Simulation summary

Formula & Space group & System & Theory & Remark & Result \\
\hline
cubic C & No. 227 & substitutional Pd (PdC), charge -1, 3 unpaired electrons, no free-carrier scattering, 1e20 defects/cm³ & PBEsol (partly with r2SCAN force constants) + T-matrix and Boltzmann transport & the same calculation in r2SCAN missed its lab check on dopants that give free carriers; leaves out scattering by the defect's spin or reorientation; from a small supercell, whose images affect the defect strongly & mean phonon-defect scattering rate at 4 THz (force-constant perturbation only) 0.26 ns⁻¹; mean phonon-defect scattering rate at 6 THz (force-constant perturbation only) 1.4 ns⁻¹; mean phonon-defect scattering rate at 8 THz (force-constant perturbation only) 5.5 ns⁻¹; mean phonon-defect scattering rate at 12 THz (force-constant perturbation only) 160 ns⁻¹; mean phonon-defect scattering rate at 16 THz (force-constant perturbation only) 140 ns⁻¹; mean phonon-defect scattering rate at 24 THz (force-constant perturbation only) 100 ns⁻¹ \\
α-quartz SiO$_2$ & No. 154 & H–Ga defect pair (H$_\text{i}$–Ga$_\text{Si}$), charge 0, atom: O with 1 Si at 1.59 Å and 1 Ga at 1.77 Å, 1.8 Å from the defect & HSE06 ΔSCF on r2SCAN geometries & such values missed their lab check & O 1s binding energy shift with respect to the pristine bulk -1.10 eV \\
gas-phase reaction Ru(CO)4(PF3) → Ru(CO)3(PF3) + CO & - & - & CCSD(T)//PBE0-D3(BJ) & - & bond dissociation energy at 298 K (as an enthalpy) 136.0 kJ/mol \\
NO on unpassivated, bare Rh(111) & - & coverage 1.01 per nm², intact & vdW-DF2 & the same calculation in r2SCAN+rVV10 missed its lab check & E$_{ad}$ (negative values indicate attraction to the surface) -2.03 eV \\
anatase TiO$_2$ & - & Mn at an interstitial site (Mn$_\text{i}$) & r2SCAN with HSE06 band edges & a lower state may be missing; such peaks were too low in GaN & vertical emission energy for radiative electron capture by the +4 state 0.84 eV \\
dissociative attachment process e + SiF(NH$_2$) → F + Si(NH$_2$)⁻ in the gas phase & - & - & ωB97M-V//ωB97X-D3(BJ) & not checked against measurements; a ground state's spin is unsure & E$_{th}$ (thermochemical, 0 K) 6.47 eV \\
clean (110) surface of molybdenum & - & MoOCl4 adsorbed on a full inhibitor layer of butanethiol (bound by BuSH → C4H9S* + ½ H2; 5.9 per nm²), 1.54 nm² cell & optB88-vdW//r2SCAN+rVV10 & not checked against measurements; it binds more strongly between the inhibitors; the adsorbed precursor is ionized, so this holds only at about one per cell & molecular adsorption energy (negative if bound) -1.83 eV \\
gas-phase protolysis Ir(acac)(CO)2 + HCOOH → Ir(HCOO)(CO)2 + Hacac & - & Hacac: acetylacetone (enol), acac: acetylacetonate & ωB97X-D3(BJ) & - & entropy of reaction at 298 K and 1 bar 14.0 J/(mol K); change in zero-point energy on reaction -0.2 kJ/mol \\
t-phase (P42/nmc) ZrO$_2$ with Gd and Ge dopants on 6.25% and 3.12% of the cation sites and compensating vacancies on 1.56% of the O sublattice & - & stress-free, one quasi-random Zr29Gd2GeO63 cell & r2SCAN+rVV10 & not checked against measurements & shortest pseudocubic lattice parameter 5.106 angstrom; intermediate-length cell edge in the pseudocubic setting 5.106 angstrom; largest pseudocubic lattice parameter 5.175 angstrom \\
sublimation 1/4 Zn4(dmae)4(Me)4(s) → ZnC5H13NO(g) & - & molecular crystal, space group P42/n, 2 formula units per primitive cell & rev-vdW-DF2 & this method missed its lab check on differences between like compounds; probably too high, as the crystal has no thermal expansion or disorder & S$_{gas}$ − S$_{solid}$ at 298 K and 1 bar 207 J/(mol K) \\
hcp Zn & P63/mmc & averaged over orientations, single crystal with fully diffuse surfaces & RPBE + a Boltzmann size-effect model & not checked against measurements & electrical resistivity at T = 295 K for a square cross-section interconnect line with 5 nm width 27.3 μΩ-cm; electrical resistivity at T = 295 K for a square cross-section interconnect line with 10 nm width 17.6 μΩ-cm; electrical resistivity at T = 295 K for a square cross-section interconnect line with 20 nm width 12.7 μΩ-cm; electrical resistivity at T = 295 K for a square cross-section interconnect line with 50 nm width 9.83 μΩ-cm \\
Al(CH$_3$)F$_2$(ads) → Al(CH$_3$)F(ads) + F(ads) on the Ru(0001) surface & - & - & rev-vdW-DF2 & - & Al-F bond length in the transition state (breaking bond) 2.86 angstrom; transition-state imaginary-mode wavenumber with immobile slab atoms, sign dropped 71 1/cm; q$_{Bader}$(ads) at the TS -0.10 e; ZPE correction to the forward barrier -0.04 eV \\
(0001) surface of β-Si$_3$N$_4$ bearing 6.0 NH$_2$ and 6.0 NH per square nanometer & - & gain peak (mostly the C-H stretch of CH3 bonded to O) in the infrared difference spectrum (after less before, reacting groups only, field normal to the surface, 20 cm-1 line width) of the step N-H* + Hf(OMe)4 → N-Hf(OMe)3* + MeOH, 1.5 nm² cell & r2SCAN+rVV10 & not checked against measurements; the product may have lower forms & ΔI$_{IR}$ gained per cell (equal-height single line) 88 km/mol \\
O interstitial in amorphous In-Zn-O (In:Zn = 1:3) & - & at a site where it rests at charge 0 as a peroxide ion, with O bonded to Zn at 1.94 Å, Zn at 2.09 Å, In at 2.42 Å, and O bonded to Zn at 2.01 Å, In at 2.16 Å, Zn at 2.50 Å, Fermi level at the conduction band minimum, against ½O2 & DD-PBE0 & a learned potential made the glass; not checked against measurements, and a related check on crystals missed; a single hole may be bound too weakly; one site in one model & energy of formation for charge state -1 0.47 eV \\
orthorhombic HfCoP & No. 62 & r2SCAN structure, axes b < a < c & r2SCAN + Boltzmann transport with a constant mean free path & not checked against measurements; its Fermi surface is small, so slight doping could change this greatly & three-axis average of the transverse orbital MR at a field-mean free path product of 100 T nm 4.4 %; three-axis average of the transverse orbital MR at a field-mean free path product of 1000 T nm 160 %; longitudinal orbital MR (three-axis average, field × mean free path = 100 T nm) 0.94 %; longitudinal orbital MR (three-axis average, field × mean free path = 1000 T nm) 16 % \\
a-Ga$_2$O$_3$ & - & O atom (bonded to 3 Ga; 3.26 Å from the defect) at interstitial H (charge +1; as a hydroxyl; nearest metals Ga at 2.4 Å, Ga at 2.4 Å, Ga at 2.7 Å, Ga at 2.7 Å and Ga at 2.7 Å) & LAK on r2SCAN geometries & such values missed their lab check; a learned potential made the glass & C_Q(¹⁷O) 5.86 MHz \\
baddeleyite-type HfO$_2$ & - & N–H defect pair (N$_\text{i}$–H$_\text{i}$), charge -1, spin 1/2, about C1 symmetry, nucleus: O with 1 N at 2.06 Å, 3 Hf at 2.09 to 2.15 Å and 1 H at 2.26 Å, 2.06 Å from the atom with the most spin & PBEsol on HSE06 geometries & this charge is never the stable one & isotropic hyperfine interaction with the oxygen-17 nucleus -38.3 MHz; ¹⁷O axial hyperfine parameter b with A∥ = a + 2b -55.5 MHz; ¹⁷O quadrupolar coupling constant C$_Q$ -3.07 MHz; Voronoi atomic spin population ρ 0.334 electrons \\
electron-induced loss of a singly charged hydrogen cation from gas-phase SiH$_2$(PH$_3$) leaving neutral SiH(PH$_3$) and 2 free electrons & - & - & ωB97M-V//ωB97X-D3(BJ) & not checked against measurements & E$_{th}$ (thermochemical, 0 K) 16.69 eV \\
dissociative attachment process e + SiCl$_3$Br → Cl + SiCl$_2$Br⁻ in the gas phase & - & - & B2GP-PLYP-D3(BJ)//ωB97X-D3(BJ) & not checked against measurements & E$_{th}$ (thermochemical, 0 K) 1.61 eV \\
diamond cubic Si & No. 227 & In–Al defect pair (InSi–AlSi), charge -1, spin 1/2, about C3v symmetry, nucleus: In with 3 Si at 2.52 Å and 1 Al at 2.71 Å, part of the defect, 2.71 Å from the atom with the most spin & HSE06 & the isotropic part lacks core polarization & ¹¹⁵In isotropic hyperfine constant 59.2 MHz; anisotropic ¹¹⁵In hyperfine interaction constant b (A∥ = a + 2b) 144 MHz \\
gas-phase reaction GaH2(OEt) → GaH + EtOH & - & - & transition-state theory on ωB97M(2)//PBE0-D3(BJ) & not checked against measurements & log10 k$_{uni}$ (s⁻¹) in the high-pressure limit at 200 °C -13.2; log10 k$_{uni}$ (s⁻¹) in the high-pressure limit at 300 °C -8.6; log10 k$_{uni}$ (s⁻¹) in the high-pressure limit at 400 °C -5.3 \\
amorphous SiO$_2$ containing one OH for every six silicon atoms (simulated as Si$_{36}$O$_{75}$H$_6$) & - & one CO2 molecule, at one cell's bottleneck, in a ring of 10 Si and 10 O atoms, centred 2.44 Å from the nearest atom of the undisturbed glass, closest contact C to O 2.59 Å & rev-vdW-DF2 on r2SCAN+rVV10 geometries & not checked against measurements; the glass is a bond-switching model & percolation barrier for permeation through the glass, measured from the free gas 0.44 eV; migration energy E$_m$ (deepest site to the peak of the lowest-barrier path across the glass) 0.88 eV \\
gas-phase ion-pair process e⁻ + IrF(NH$_2$) → IrF⁺ + NH$_2$⁻ + e⁻ & - & - & r2SCAN-D4//ωB97X-D3(BJ) & not checked against measurements; a ground state's spin is unsure & E$_{th}$ (thermochemical, 0 K) 12.76 eV \\
monoclinic P21/c ZrO$_2$ doped with 12.5% Ti on the cation sites & - & clamped to the polar phase's (001) plane at 0% biaxial strain, in its own lowest orientation, one quasi-random Zr28Ti4O64 cell & r2SCAN+rVV10 & - & mean Born effective charge on Ti atoms 5.19 e; mean Born effective charge on Zr atoms 5.35 e; mean Born effective charge on O atoms -2.66 e \\